formula	case	method	length of the breaking C-H bond in the transition state [Å]	H-O separation at the saddle point for the nascent bond [Å]	absolute value of the transition-state imaginary frequency, frozen slab [1/cm]	net adsorbate charge at the transition state from Bader analysis [e]	ZPE correction to Ea,fwd [eV]
reaction Ru(acac)2(CO)2* + O* → Ru(CH3C(O)CHC(CH2)O)(acac)(CO)2* + OH* on Ru(0001)	acac: acetylacetonate	rev-vdW-DF2	1.47	1.16	1133	-1.62	-0.09